Relaxed structures from a DFT study of interstitial C near the interface of Al2O3 on 4H-SiC(0001)

They can include metastable forms and reference structures, such as a clean host or a free molecule. Learned potentials proposed many of the starting structures, and made any amorphous part.

A periodic cell (Al50C76H4O81Si75, charge +2), relaxed in r2SCAN:
286
Lattice="11.0974 0 0 -0.4268 11.0892 0 0.2194 0.2714 24.2736" pbc="T T T"
C 8.166 0.785 0.122
C 10.319 3.072 0.216
C 7.298 3.731 0.22
C 6.514 6.675 0.215
C 0.416 8.194 0.203
C 5.571 9.613 0.178
C 0.046 0.073 0.283
C 5.166 1.473 0.324
C 2.196 2.31 0.349
C 3.381 7.572 0.269
C 8.675 8.91 0.26
C 2.559 10.478 0.276
C 4.255 4.14 0.449
C 1.283 5.231 0.358
C 9.443 5.97 0.422
Si 6.494 0.226 0.817
Si 8.613 2.498 0.8
Si 4.796 6.47 0.819
Si 6.908 8.429 0.804
Si 0.422 1.814 0.892
Si 7.726 5.44 0.921
Si 1.673 7.018 0.878
Si 3.903 9.254 0.919
Si 0.854 9.88 0.89
Si 8.99 10.676 0.867
Si 3.473 1.051 0.99
Si 5.756 3.088 0.992
Si 9.9 7.69 0.996
Si 2.431 3.975 1.115
Si 10.675 4.731 1.054
C 6.462 0.281 2.735
C 8.595 2.507 2.733
C 4.72 6.209 2.692
C 6.897 8.429 2.718
C 3.46 1.046 2.828
C 0.481 1.791 2.781
C 5.611 3.236 2.819
C 7.722 5.46 2.794
C 1.734 6.957 2.775
C 9.869 7.694 2.846
C 3.877 9.2 2.784
C 0.901 9.913 2.778
C 9.013 10.656 2.761
C 2.595 4.002 2.899
C 10.706 4.73 2.883
Si 1.742 0.541 3.435
Si 9.86 1.285 3.414
Si 6.913 1.989 3.423
Si 6.024 4.986 3.413
Si 3.021 5.76 3.433
Si 8.153 7.196 3.425
Si 5.18 7.96 3.384
Si 2.171 8.685 3.428
Si 10.288 9.428 3.433
Si 7.312 10.15 3.4
Si 4.336 10.901 3.436
Si 3.901 2.755 3.478
Si 0.866 3.489 3.506
Si 8.986 4.222 3.451
Si 0.043 6.47 3.478
C 1.751 0.546 5.315
C 9.863 1.291 5.305
C 6.881 2.014 5.305
C 3.893 2.765 5.337
C 8.996 4.235 5.328
C 6.008 4.989 5.295
C 3.037 5.734 5.312
C 0.048 6.462 5.345
C 8.149 7.2 5.308
C 5.167 7.938 5.277
C 2.179 8.678 5.311
C 10.29 9.429 5.313
C 7.302 10.151 5.291
C 4.318 10.899 5.312
C 0.896 3.498 5.359
Si 6.453 0.289 5.944
Si 5.606 3.26 5.946
Si 7.721 5.479 5.945
Si 4.742 6.222 5.946
Si 9.858 7.702 5.948
Si 6.873 8.431 5.94
Si 3.887 9.171 5.942
Si 9.005 10.653 5.941
Si 3.459 1.034 5.953
Si 0.47 1.768 5.964
Si 8.579 2.513 5.957
Si 2.611 4.003 5.963
Si 10.706 4.737 5.972
Si 1.754 6.958 5.964
Si 0.899 9.908 5.951
C 6.441 0.291 7.816
C 3.459 1.04 7.823
C 0.475 1.771 7.835
C 8.57 2.515 7.832
C 5.607 3.267 7.82
C 2.611 4 7.834
C 10.711 4.733 7.842
C 7.729 5.484 7.817
C 4.743 6.221 7.824
C 1.755 6.947 7.838
C 9.858 7.704 7.817
C 6.864 8.432 7.819
C 3.884 9.171 7.827
C 0.904 9.901 7.827
C 9.002 10.656 7.816
Si 5.172 1.536 8.446
Si 8.136 0.786 8.461
Si 2.187 2.272 8.467
Si 10.28 2.999 8.462
Si 7.309 3.775 8.476
Si 4.323 4.495 8.46
Si 1.324 5.222 8.477
Si 9.433 5.985 8.465
Si 6.454 6.706 8.476
Si 3.46 7.447 8.474
Si 0.468 8.175 8.469
Si 8.571 8.93 8.458
Si 5.59 9.658 8.48
Si 2.605 10.409 8.472
Si 10.718 11.128 8.457
C 8.113 0.782 10.35
C 5.171 1.551 10.311
C 10.267 2.986 10.337
C 4.322 4.488 10.347
C 9.45 6.001 10.33
C 8.566 8.938 10.331
C 10.721 11.116 10.334
C 2.192 2.279 10.369
C 7.316 3.797 10.383
C 1.323 5.205 10.373
C 6.459 6.701 10.358
C 3.45 7.441 10.366
C 0.476 8.163 10.358
C 5.578 9.653 10.379
C 2.604 10.422 10.37
Si 0.47 1.761 10.924
Si 8.547 2.504 10.915
Si 5.615 3.268 10.938
Si 8.99 10.656 10.927
Si 6.399 0.294 10.996
Si 3.482 1.065 10.974
Si 2.617 4.003 10.96
Si 10.686 4.729 10.96
Si 4.757 6.218 10.967
Si 1.744 6.918 10.979
Si 9.85 7.722 10.977
Si 6.866 8.422 11.014
Si 3.87 9.163 10.976
Si 0.9 9.882 10.968
Si 7.78 5.539 11.052
H 0.505 1.713 12.398
O 10.585 4.68 12.542
H 4.722 6.19 12.458
O 6.173 0.345 12.625
O 8.422 2.452 12.573
O 5.6 3.203 12.605
O 2.762 4.018 12.637
O 1.823 6.869 12.641
O 9.74 7.901 12.628
O 6.9 8.288 12.611
O 3.743 9.255 12.628
O 0.879 9.689 12.612
O 9.066 10.742 12.558
O 3.623 1.154 12.65
O 8.004 5.697 12.684
Al 4.239 10.831 13.482
Al 4.002 2.916 13.572
Al 8.11 7.439 13.566
Al 9.34 4.132 13.662
Al 1.996 8.49 13.684
Al 10.163 9.448 13.699
Al 9.56 1.065 13.761
Al 6.894 2.375 13.763
Al 2.542 5.443 13.924
O 10.315 2.644 14.139
O 10.486 11.142 14.414
O 7.956 1.042 14.613
O 5.136 1.971 14.643
O 7.727 3.78 14.606
O 8.69 8.93 14.621
O 2.7 10.157 14.611
O 3.923 4.418 14.724
O 2.865 7.106 14.731
O 0.455 8.745 14.78
O 2.04 1.719 14.882
Al 1.1 11.096 14.861
Al 0.699 2.833 15.049
O 1.255 4.579 14.958
O 9.742 5.266 15.048
O 5.132 10.486 15.148
O 7.599 6.844 15.242
Al 7.92 5.16 15.72
Al 6.677 11.19 15.774
Al 0.123 5.521 15.959
Al 3.805 9.633 16.068
Al 4.729 1.385 16.241
Al 8.135 8.396 16.212
Al 4.429 4.419 16.405
Al 2.838 7.181 16.484
O 10.944 2.404 16.63
Al 0.367 8.625 16.596
O 0.585 10.695 16.606
O 0.975 6.897 16.651
O 6.217 4.417 16.751
O 4.528 8.023 16.805
O 6.385 1.384 16.898
O 2.304 8.896 16.876
O 7.356 10.024 16.901
O 3.451 11.139 17.041
O 4.048 2.796 17.123
O 9.691 8.453 17.152
O 8.855 5.068 17.315
O 3.25 5.558 17.267
Al 0.215 0.947 17.53
Al 6.842 2.968 17.639
O 0.311 4.717 17.618
Al 10.007 3.582 17.726
O 7.296 7.463 17.718
Al 1.899 10.467 17.859
O 8.509 2.614 18.057
Al 5.63 7.789 18.165
Al 8.66 6.499 18.338
O 1.812 1.137 18.385
Al 1.841 5.208 18.363
O 9.651 11.237 18.545
Al 3.266 2.136 18.551
O 0.553 9.108 18.613
Al 7.099 10.319 18.671
O 5.527 9.481 18.887
Al 9.876 9.095 18.953
O 10.581 2.657 19.243
O 2.362 3.586 19.185
O 6.172 3.455 19.333
O 4.601 1.188 19.442
Al 9.138 1.48 19.379
O 9.807 7.27 19.434
O 2.652 10.038 19.38
O 5.373 6.453 19.475
O 7.347 0.82 19.564
O 1.608 6.491 19.623
O 8.175 9.331 19.614
Al 4.284 10.476 19.645
O 8.15 5.515 19.754
Al 1.752 8.434 19.797
Al 6.493 5.109 19.895
Al 0.992 2.837 20.058
Al 5.973 1.997 20.361
O 3.364 8.136 20.574
Al 9.399 6.294 20.908
O 1.475 1.375 21.037
Al 4.418 6.889 20.96
O 10.195 9.7 20.982
O 9.585 1.167 21.201
O 0.682 4.176 21.178
Al 1.424 5.854 21.337
O 3.311 5.481 21.377
Al 8.498 9.191 21.397
O 4.492 10.334 21.424
Al 11.119 0.275 21.481
O 4.344 2.534 21.531
O 1.353 9.046 21.515
O 8.258 7.405 21.713
O 7.158 2.322 21.798
O 6.456 5.137 21.752
O 10.979 6.822 21.756
O 5.682 7.861 21.847
O 9.231 4.677 22.029
Al 3.01 9.329 21.997
O 7.246 10.35 21.977
Al 2.939 1.399 22.097
Al 3.718 4.03 22.271
Al 8.233 0.934 22.37
Al 7.639 3.938 22.496
Al 6.856 6.779 22.536
Al -0.036 8.534 22.511
Al 5.724 9.59 22.469
Al 10.838 4.201 22.714
O 2.74 10.955 23.035
O 0.383 0.348 23.139
O 3.513 8.098 23.145
O 9.345 9.146 23.13
O 2.591 2.816 23.163
O 1.275 5.232 23.209
H 5.389 1.81 23.506
H 9.709 6.288 23.608
C 4.535 5.264 23.78

A periodic cell (Al50C76H4O81Si75, charge +2), relaxed in r2SCAN:
286
Lattice="11.0974 0 0 -0.4268 11.0892 0 0.2194 0.2714 24.2736" pbc="T T T"
C 8.171 0.757 0.11
C 5.557 9.59 0.122
C 10.314 3.027 0.2
C 7.309 3.718 0.218
C 4.286 4.405 0.202
C 6.471 6.623 0.221
C 0.446 8.203 0.243
C 5.175 1.491 0.316
C 8.646 8.873 0.262
C 2.589 10.478 0.255
C -0.359 11.083 0.265
C 2.218 2.316 0.356
C 1.274 5.185 0.367
C 9.463 5.948 0.411
C 3.464 7.329 0.486
Si 6.481 0.241 0.799
Si 0.465 1.79 0.824
Si 8.595 2.482 0.793
Si 6.867 8.369 0.789
Si 5.619 3.224 0.866
Si 7.738 5.415 0.902
Si 4.838 6.046 0.889
Si 3.945 9.315 0.93
Si 0.909 9.88 0.947
Si 8.986 10.642 0.854
Si 3.492 1.059 0.992
Si 2.631 4.014 1.015
Si 10.682 4.683 1.047
Si 1.564 6.931 0.958
Si 9.889 7.665 0.993
C 6.465 0.258 2.716
C 0.489 1.751 2.735
C 8.597 2.485 2.72
C 6.895 8.409 2.705
C 9.021 10.632 2.745
C 3.474 1.036 2.833
C 5.607 3.234 2.763
C 7.735 5.44 2.787
C 4.757 6.168 2.761
C 1.738 6.93 2.807
C 9.877 7.674 2.842
C 3.882 9.164 2.77
C 0.922 9.898 2.806
C 2.614 3.992 2.851
C 10.712 4.701 2.874
Si 1.76 0.536 3.433
Si 9.869 1.268 3.39
Si 6.894 1.991 3.376
Si 8.994 4.197 3.439
Si 6.04 4.946 3.431
Si 3.047 5.711 3.448
Si 8.155 7.173 3.415
Si 5.195 7.912 3.382
Si 2.179 8.663 3.441
Si 10.295 9.41 3.431
Si 7.314 10.13 3.382
Si 4.344 10.892 3.427
Si 3.916 2.76 3.453
Si 0.903 3.467 3.454
Si 0.036 6.435 3.486
C 1.762 0.533 5.312
C 9.875 1.274 5.287
C 6.886 1.998 5.278
C 3.906 2.753 5.326
C 0.912 3.477 5.326
C 9.008 4.217 5.319
C 6.029 4.965 5.309
C 3.046 5.715 5.322
C 0.056 6.443 5.347
C 8.158 7.186 5.301
C 5.178 7.924 5.278
C 2.193 8.66 5.315
C 10.301 9.413 5.309
C 7.313 10.135 5.278
C 4.328 10.877 5.303
Si 6.465 0.277 5.927
Si 3.472 1.024 5.941
Si 0.481 1.758 5.948
Si 8.585 2.493 5.935
Si 5.619 3.239 5.939
Si 7.736 5.461 5.94
Si 4.757 6.204 5.942
Si 9.866 7.687 5.943
Si 6.882 8.418 5.933
Si 3.902 9.154 5.942
Si 0.911 9.896 5.946
Si 9.015 10.641 5.928
Si 2.62 3.981 5.95
Si 10.721 4.709 5.956
Si 1.766 6.938 5.964
C 6.452 0.277 7.808
C 3.473 1.028 7.818
C 0.487 1.761 7.825
C 8.582 2.5 7.818
C 5.621 3.25 7.816
C 2.623 3.985 7.826
C 10.726 4.718 7.831
C 7.746 5.473 7.812
C 4.757 6.21 7.823
C 1.767 6.937 7.838
C 9.872 7.694 7.813
C 6.878 8.421 7.816
C 3.896 9.16 7.829
C 0.917 9.891 7.824
C 9.013 10.645 7.809
Si 5.185 1.523 8.441
Si 10.292 2.986 8.45
Si 4.336 4.481 8.447
Si 10.729 11.119 8.445
Si 8.146 0.774 8.453
Si 2.2 2.26 8.458
Si 7.325 3.763 8.459
Si 1.339 5.21 8.466
Si 9.45 5.973 8.453
Si 6.47 6.694 8.469
Si 3.474 7.437 8.472
Si 0.482 8.166 8.465
Si 8.584 8.92 8.452
Si 5.602 9.646 8.476
Si 2.618 10.401 8.47
C 8.121 0.773 10.349
C 5.186 1.542 10.312
C 10.28 2.979 10.33
C 4.337 4.48 10.336
C 9.469 5.996 10.319
C 8.58 8.932 10.328
C 10.733 11.111 10.325
C 2.205 2.273 10.364
C 7.336 3.792 10.364
C 1.342 5.2 10.363
C 6.477 6.692 10.354
C 3.465 7.436 10.369
C 0.493 8.159 10.358
C 5.586 9.64 10.382
C 2.617 10.42 10.377
Si 0.483 1.754 10.915
Si 8.56 2.499 10.903
Si 5.638 3.265 10.911
Si 2.633 3.998 10.95
Si 10.707 4.725 10.944
Si 9.003 10.653 10.917
Si 6.405 0.278 11.002
Si 3.495 1.068 10.979
Si 7.802 5.53 11.037
Si 4.773 6.208 10.959
Si 1.76 6.912 10.975
Si 9.868 7.717 10.97
Si 6.88 8.413 11.009
Si 3.877 9.157 10.984
Si 0.91 9.881 10.965
H 0.52 1.698 12.39
O 10.623 4.697 12.527
H 4.739 6.179 12.451
O 6.158 0.299 12.629
O 8.43 2.463 12.563
O 5.644 3.228 12.582
O 2.785 4.026 12.627
O 1.848 6.873 12.642
O 9.762 7.904 12.625
O 6.918 8.276 12.608
O 3.719 9.257 12.647
O 0.881 9.695 12.615
O 9.092 10.753 12.553
O 3.637 1.179 12.662
O 8.04 5.683 12.673
Al 4.069 2.982 13.543
Al 4.214 10.85 13.485
Al 9.36 4.173 13.636
Al 8.138 7.435 13.553
Al 9.57 1.093 13.745
Al 2.024 8.509 13.683
Al 10.166 9.477 13.68
Al 6.923 2.435 13.771
Al 2.553 5.474 13.913
O 10.332 2.67 14.105
O 10.46 11.155 14.45
O 7.965 1.08 14.597
O 5.185 2.057 14.643
O 7.764 3.816 14.608
O 8.712 8.931 14.609
O 3.962 4.48 14.687
O 2.713 10.18 14.66
O 2.832 7.135 14.761
O 0.478 8.829 14.801
O 1.28 4.584 14.941
Al 1.067 11.054 14.92
O 2.01 1.673 14.964
Al 0.706 2.834 15.033
O 9.766 5.308 15.015
O 7.6 6.863 15.23
O 5.077 10.631 15.232
Al 7.956 5.194 15.725
Al 6.7 11.258 15.779
Al 0.144 5.533 15.934
Al 3.773 9.682 16.14
Al 4.758 1.358 16.202
Al 8.106 8.425 16.181
Al 4.47 4.437 16.364
Al 2.834 7.213 16.523
O 10.897 2.425 16.594
Al 0.36 8.643 16.601
O 6.251 4.439 16.745
O 0.946 6.928 16.66
O 0.557 10.684 16.693
O 4.522 8.067 16.772
O 6.404 1.417 16.917
O 7.423 10.089 16.863
O 4.048 2.806 17.035
O 2.289 8.929 16.952
O 3.275 5.564 17.243
O 9.659 8.443 17.175
O 3.468 11.171 17.198
O 8.939 5.185 17.303
Al 0.212 1.014 17.52
O 0.37 4.69 17.56
Al 6.839 2.999 17.664
Al 10.026 3.631 17.71
O 7.289 7.54 17.7
Al 1.818 10.385 18.026
O 8.522 2.7 18.059
Al 5.601 7.852 18.16
Al 1.905 5.093 18.323
Al 8.745 6.666 18.284
O 1.751 1.203 18.433
Al 3.277 2.133 18.455
O 9.633 11.267 18.533
Al 7.118 10.391 18.631
O 0.506 9.101 18.685
O 5.534 9.603 18.751
Al 9.809 9.386 18.867
O 10.617 2.647 19.208
O 2.424 3.56 19.166
O 4.671 1.415 19.388
Al 9.117 1.561 19.388
O 6.255 3.541 19.351
O 5.48 6.457 19.42
Al 4.366 10.738 19.422
O 7.395 0.862 19.544
O 9.917 7.4 19.474
O 8.152 9.356 19.587
O 2.659 10.416 19.557
O 8.25 5.625 19.693
O 1.554 6.205 19.654
Al 6.605 5.176 19.885
Al 1.062 2.758 20.013
Al 0.568 7.715 19.965
O 3.438 8.017 19.997
Al 5.907 2.185 20.459
Al 4.389 6.876 20.776
Al 2.84 9.348 20.921
Al 9.374 6.261 20.959
O 10.136 9.858 20.972
O 1.498 1.374 21.114
O 9.589 1.287 21.247
O 0.735 3.994 21.238
O 4.471 10.344 21.212
O 1.197 8.835 21.314
Al 1.511 5.623 21.403
Al 8.479 9.203 21.39
Al 11.106 0.405 21.469
O -0.045 6.661 21.494
O 4.441 2.629 21.603
O 3.42 5.539 21.602
O 6.48 5.161 21.735
O 8.178 7.415 21.662
O 7.17 2.361 21.809
O 5.506 7.844 21.903
O 7.212 10.369 21.939
O 9.229 4.671 22.015
Al 3.03 1.486 22.137
Al 8.2 0.954 22.369
Al 5.629 9.661 22.36
Al 7.64 3.966 22.531
Al 6.778 6.804 22.543
Al 3.97 4.11 22.615
O 3.144 8.475 22.562
Al 10.823 4.142 22.706
Al 0.013 9.067 22.671
O 9.294 9.088 23.114
O -0.015 10.974 23.092
O 2.786 11.107 23.088
O 2.631 2.878 23.175
O 1.182 5.271 23.221
H 5.359 1.772 23.497
H 9.746 6.288 23.598
C 3.449 7.985 23.566

A periodic cell (Al50C76H4O81Si75, charge +1, net moment 1 μB), relaxed in r2SCAN:
286
Lattice="11.0974 0 0 -0.4268 11.0892 0 0.2194 0.2714 24.2736" pbc="T T T"
C 8.181 0.818 0.117
C 7.319 3.781 0.202
C 4.297 4.497 0.222
C 6.473 6.699 0.197
C 8.717 8.945 0.225
C 5.605 9.674 0.173
C 0.042 0.161 0.286
C 5.191 1.569 0.34
C 10.313 3.106 0.263
C 0.468 8.226 0.292
C 2.63 10.553 0.268
C 2.225 2.389 0.386
C 1.268 5.25 0.377
C 9.465 6.017 0.42
C 3.464 7.447 0.436
Si 6.502 0.315 0.81
Si 8.6 2.537 0.801
Si 6.912 8.444 0.761
Si 0.901 9.97 0.847
Si 0.468 1.879 0.911
Si 5.625 3.305 0.872
Si 7.735 5.487 0.884
Si 4.809 6.187 0.874
Si 1.666 7 0.942
Si 3.961 9.319 0.918
Si 9.01 10.719 0.866
Si 3.505 1.124 1.002
Si 2.638 4.089 1.02
Si 9.917 7.73 1.008
Si 10.686 4.762 1.07
C 6.472 0.325 2.732
C 8.597 2.547 2.732
C 6.915 8.47 2.697
C 3.48 1.109 2.846
C 0.499 1.846 2.798
C 5.614 3.304 2.771
C 7.737 5.504 2.779
C 4.763 6.244 2.763
C 1.754 6.991 2.813
C 3.892 9.238 2.782
C 0.918 9.978 2.757
C 9.02 10.693 2.762
C 2.62 4.068 2.863
C 10.717 4.775 2.896
C 9.883 7.738 2.853
Si 1.764 0.6 3.43
Si 9.873 1.332 3.401
Si 6.897 2.053 3.383
Si 8.996 4.262 3.439
Si 6.04 5.018 3.424
Si 8.162 7.235 3.412
Si 5.2 7.983 3.374
Si 2.182 8.736 3.416
Si 10.306 9.478 3.419
Si 7.319 10.191 3.385
Si 4.347 10.954 3.425
Si 3.92 2.828 3.455
Si 0.913 3.547 3.48
Si 3.058 5.787 3.452
Si 0.054 6.506 3.486
C 1.767 0.585 5.317
C 9.876 1.328 5.3
C 6.888 2.054 5.288
C 3.909 2.811 5.333
C 0.919 3.541 5.349
C 9.011 4.272 5.324
C 6.034 5.022 5.31
C 3.053 5.772 5.332
C 8.162 7.238 5.304
C 5.185 7.981 5.279
C 2.193 8.72 5.308
C 10.309 9.468 5.308
C 7.316 10.187 5.285
C 4.333 10.935 5.309
C 0.061 6.5 5.352
Si 6.467 0.329 5.927
Si 3.476 1.077 5.939
Si 0.486 1.81 5.948
Si 8.587 2.547 5.936
Si 5.622 3.295 5.937
Si 7.739 5.514 5.939
Si 4.763 6.26 5.94
Si 9.872 7.741 5.939
Si 6.886 8.47 5.931
Si 3.905 9.209 5.934
Si 0.916 9.949 5.943
Si 9.02 10.691 5.927
Si 2.628 4.04 5.957
Si 10.724 4.767 5.959
Si 1.771 6.996 5.959
C 6.456 0.321 7.812
C 3.476 1.07 7.82
C 0.491 1.802 7.829
C 8.584 2.543 7.823
C 5.623 3.294 7.819
C 2.628 4.029 7.835
C 10.727 4.761 7.836
C 7.748 5.516 7.815
C 4.761 6.254 7.825
C 1.77 6.981 7.839
C 9.874 7.736 7.814
C 6.881 8.464 7.819
C 3.899 9.203 7.829
C 0.92 9.933 7.826
C 9.017 10.686 7.812
Si 5.187 1.564 8.438
Si 10.295 3.026 8.449
Si 4.34 4.524 8.449
Si 8.587 8.959 8.45
Si 10.733 11.159 8.448
Si 8.15 0.814 8.45
Si 2.203 2.3 8.456
Si 7.326 3.803 8.458
Si 1.34 5.251 8.466
Si 9.451 6.013 8.452
Si 6.471 6.736 8.468
Si 3.477 7.478 8.468
Si 0.484 8.207 8.462
Si 5.606 9.688 8.474
Si 2.62 10.44 8.468
C 8.126 0.801 10.349
C 5.185 1.572 10.312
C 10.282 3.006 10.33
C 4.34 4.513 10.34
C 9.467 6.021 10.32
C 8.582 8.958 10.327
C 10.736 11.138 10.333
C 2.208 2.301 10.362
C 7.335 3.817 10.365
C 1.339 5.227 10.366
C 6.476 6.724 10.354
C 3.466 7.467 10.367
C 0.492 8.187 10.357
C 5.593 9.674 10.385
C 2.617 10.446 10.379
Si 0.487 1.783 10.916
Si 8.562 2.524 10.902
Si 5.638 3.292 10.915
Si 2.635 4.024 10.942
Si 10.702 4.748 10.947
Si 9.005 10.675 10.916
Si 6.411 0.313 10.997
Si 3.495 1.09 10.973
Si 7.797 5.553 11.03
Si 4.774 6.241 10.96
Si 1.76 6.939 10.967
Si 9.866 7.739 10.962
Si 6.884 8.441 11.012
Si 3.884 9.186 10.979
Si 0.912 9.904 10.974
H 0.535 1.725 12.39
O 10.597 4.689 12.53
H 4.739 6.21 12.452
O 6.176 0.358 12.633
O 8.425 2.473 12.562
O 5.639 3.226 12.586
O 2.79 4.028 12.62
O 1.838 6.882 12.631
O 9.752 7.899 12.619
O 6.928 8.294 12.613
O 3.749 9.28 12.639
O 0.882 9.698 12.626
O 9.081 10.74 12.555
O 3.633 1.184 12.661
O 8.016 5.687 12.666
Al 4.07 2.958 13.533
Al 8.126 7.401 13.547
Al 4.231 10.857 13.483
Al 9.343 4.115 13.628
Al 2 8.472 13.688
Al 10.149 9.436 13.682
Al 9.566 1.047 13.765
Al 6.909 2.378 13.757
Al 2.541 5.424 13.912
O 10.331 2.624 14.094
O 10.444 11.101 14.462
O 7.96 1.033 14.604
O 5.161 2.006 14.639
O 7.745 3.767 14.606
O 8.717 8.881 14.636
O 3.948 4.421 14.697
O 2.69 10.11 14.659
O 2.81 7.073 14.753
O 0.452 8.749 14.788
O 1.264 4.525 14.913
Al 1.052 10.983 14.922
O 1.984 1.599 14.99
Al 0.69 2.77 15.047
O 9.746 5.251 15.007
O 7.593 6.803 15.21
O 5.074 10.581 15.207
Al 7.952 5.136 15.729
Al 6.689 11.211 15.79
Al 0.126 5.466 15.917
Al 3.763 9.622 16.118
Al 4.744 1.312 16.209
Al 8.081 8.349 16.187
Al 4.458 4.35 16.373
Al 2.811 7.134 16.511
O 10.849 2.316 16.575
Al 0.328 8.575 16.595
O 0.92 6.863 16.661
O 4.506 8 16.727
O 0.519 10.544 16.678
O 6.232 4.378 16.759
O 6.393 1.38 16.909
O 7.369 9.998 16.858
O 2.286 8.847 16.958
O 4.022 2.731 17.071
O 3.254 5.478 17.224
O 3.469 11.103 17.165
O 8.945 5.112 17.312
O 9.622 8.285 17.252
Al 0.206 0.914 17.493
O 0.382 4.561 17.475
O 7.247 7.436 17.643
Al 6.826 2.949 17.703
Al 10.017 3.54 17.711
Al 1.839 10.317 18.015
O 8.502 2.647 18.118
Al 5.597 7.791 18.091
Al 8.764 6.636 18.246
Al 1.907 4.89 18.273
O 1.762 1.034 18.353
Al 3.251 1.995 18.49
O 9.596 11.187 18.453
Al 7.098 10.266 18.641
O 0.5 8.993 18.699
O 5.485 9.488 18.782
Al 9.821 9.414 18.96
O 10.637 2.587 19.192
O 2.388 3.41 19.17
Al 9.135 1.448 19.41
O 6.165 3.533 19.354
O 5.213 6.52 19.408
O 7.396 0.735 19.509
O 4.671 1.341 19.453
O 10.063 6.988 19.512
O 8.113 9.156 19.538
O 2.69 10.316 19.544
Al 4.384 10.663 19.51
O 7.986 5.714 19.632
O 1.518 5.923 19.615
Al 0.788 7.538 19.753
Al 6.37 5.209 19.869
Al 1 2.772 20.119
O 2.755 7.95 20.255
Al 5.875 2.199 20.509
Al 4.127 7.005 20.778
O 10.074 9.743 20.765
Al 9.169 6.188 20.859
O 9.661 1.106 21.147
O 1.595 1.402 21.077
Al 2.674 9.545 21.156
O 0.684 4.068 21.269
O 4.43 10.246 21.262
Al 8.498 9.18 21.391
Al 1.566 5.672 21.459
O 0.424 7.19 21.55
Al -0.184 11.219 21.544
O 4.465 2.688 21.639
O 3.411 5.545 21.614
O 6.432 5.147 21.729
O 8.182 7.396 21.718
O 7.244 2.347 21.763
O 5.429 7.828 21.803
O 1.085 9.905 21.819
O 9.254 4.728 21.968
O 7.215 10.312 21.963
Al 3.014 1.584 22.175
Al 8.333 0.911 22.354
Al 7.637 3.966 22.509
Al 6.696 6.808 22.52
Al 5.594 9.638 22.451
O 2.797 8.359 22.608
Al 4.008 4.169 22.654
Al 0.173 8.623 22.665
Al 10.833 4.125 22.762
O 9.461 9.157 23.068
O 2.95 11.258 23.127
O 11.168 0.684 23.171
O 2.617 2.983 23.195
O 1.121 5.333 23.229
H 5.376 1.83 23.522
C 3.668 8.283 23.471
H 9.736 6.333 23.603
